formula & space group & system & theory & remark & surface energy [J/m²] \\
\hline
CaPbGe & Cmcm & (151) surface & r²SCAN & perhaps lowered by a distortion & 0.40 \\